Calculated properties

| Crystal | Space group | Case | Theory | Remark | Result | experimental value |
|---|---|---|---|---|---|---|
| tetragonal CoMoTa2 | P4/mmm | (110) slab, 8.9 Å thick film | r2SCAN meta-GGA | - | surface energy 2.6 J/m² | - |
| monoclinic Ga2In3P2Sb3 | C2 | - | r2SCAN meta-GGA | - | cell parameter a 13.65 Å; b 6.131 Å; lattice parameter c 9.608 Å | - |
| trigonal Ga2Cu2ScCa | P-3m1 | - | PET-OMAD-S (machine-learned potential) | - | K0 68 GPa | - |
| tetragonal AlCoFe4 | P4/mmm | - | PET-OMat-S (machine-learned potential) | - | E_form -0.1 eV/atom | - |
| niggliite (SnPt) | - | Fe substitutional on Pt, 1 out of 16 | vdW-DF-cx | doubtful | total magnetic moment per cell 1.967 Bohr magnetons | - |
| triclinic AlGa2B3As6 | P1 | P substitutional on As (site 5 of 6), 1 out of 24 | HSE06 hybrid DFT | doubtful: it includes the strain energy of another functional's geometry | substitution energy -0.3 eV | - |
| TiRh3 | Pm-3m | Re substituting for Ti, 1 in 8 | r2SCAN meta-GGA | - | cell parameter a 3.819 Å; mean distance between the dopant and its 12 nearest neighbours 2.674 Å; change in average atomic volume -0.125 % | - |
| TiVO4 | I41md | - | DFT (PBEsol) | - | lowest optical phonon frequency at Γ (imaginary shown as negative) 107.7 cm⁻¹ | - |
| orthorhombic NbLa3O7 | Cmcm | Ir substitutional on Nb, 1 out of 4 | r2SCAN meta-GGA | - | calculated largest Eg near the Fermi energy 1.594 eV; calculated highest occupied to lowest unoccupied eigenvalue gap 0.166 eV | undoped NbLa3O7 (phase not stated): band gap 3.9 eV (powder) |
| monoclinic SnAu3Ag | C2/c | - | HSE06 hybrid DFT | - | density of states N(E) averaged over approximately EF ± 0.2 eV 0.225 states/eV per atom | - |
| HfIrCoIn | F-43m | Fe substituting for Co, 1 in 8 | HSE06 hybrid DFT | - | density of states N(E) averaged over approximately EF ± 0.4 eV 0.251 states/eV per atom; spin polarisation near the Fermi level 78.77 %; total magnetic moment per cell 13 Bohr magnetons; largest on-site spin moment 3.494 Bohr magnetons | - |
| tetragonal ZnPd4Ca2Ge3 | P-4m2 | Ag substitutional on Pd (site 1 of 3), 1 out of 16 | r2SCAN meta-GGA | - | substitution energy 1.2 eV | - |
| ScNi4Cu | F-43m | neutral Sc vacancy, 24-atom cell | r2SCAN meta-GGA | - | average outward movement of the atoms coordinating the defect site -0.028 Å; maximum atomic displacement in the host lattice 0.067 Å | - |
| triclinic Cs3Te2Se2 | P-1 | (110) slab, 13.1 Å thick film | DFT (PBEsol) | - | density of states N(E) averaged over approximately EF ± 0.2 eV 0.277 states/eV per atom | - |
| trigonal HgCd2Se2Te | P3m1 | Sb substitutional on Te, 1 out of 4 | HSE06 hybrid DFT | doubtful: it includes the strain energy of another functional's geometry | substitution energy 1.3 eV | - |
| tetragonal GaInAg2Te4 | I-42m | - | r2SCAN meta-GGA | - | cell parameter a 6.294 Å; lattice parameter c 13.06 Å | - |